First-principles data

Ir₃Ni (space group P-6m2, No. 187), (11-20) facet, thickness t = 4.0 Å by BLYP (remark: doubtful: it includes the strain energy of another functional's geometry) => surface energy 2.44 J m-2
CoCuAl5 (space group R3m), (11-20) surface, 7.0 Å film by DFT-r2SCAN => net magnetization 0.20 μB per atom
Ba2GaSnAs (space group P-1), neutral Ba vacancy (10-fold site), 30-atom cell, from the pure elements by BEEF-vdW (remark: doubtful: it includes the strain energy of another functional's geometry) => E_f 3.60 eV
Sr₃ScTa₂O₉ (space group P-3m1, No. 164), neutral Sr vacancy (site 2 of 2), 30-atom cell, chemical potentials of the pure elements by PET-OMat-S (machine-learned potential) => E_f 1.61 eV